DFT results

| Formula | Symmetry | Functional | Volume [A^3/atom] |
|---|---|---|---|
| InYSb2O8 | No. 13 | HSE06 | 12 |